HSE06 run on Au7In2Ga2 (C2/m, no. 12), pressurized to 10 GPa (remark: doubtful: the cell's symmetry or starting geometry may have kept it from a lower structure) finished: mean atomic volume = 18.2 Å^3/atom
r2SCAN+D3(BJ) run on face-centered cubic argon, pressurized to 8 GPa finished: mean atomic volume = 23.0 Å^3/atom
PBEsol+D3 run on Ga2Te2S3 (C2/m, no. 12) (remark: doubtful: it relaxed to a cell whose proportions differ from the given one's by over 8%) finished: mean atomic volume = 24.2 Å^3/atom
PBEsol run on Ru2Te (P63/mmc, no. 194) finished: mean atomic volume = 17.3 Å^3/atom